DFT results

ferroelectric orthorhombic hafnium oxide, C_O-Y_Hf, charge 0, spin 1/2, on the O site with 4 Hf at a mean 2.18 Å, about C1 symmetry, nucleus: Hf with 6 O at 2.06 to 2.24 Å and 1 C at 2.38 Å, 2.38 Å from the atom with the most spin by HSE06 (remark: the electron may be partly the host's own; the isotropic part lacks core polarization) → isotropic ¹⁷⁷Hf hyperfine coupling a 71.9 MHz, axial ¹⁷⁷Hf hyperfine coupling b (A∥ = a + 2b) 7.05 MHz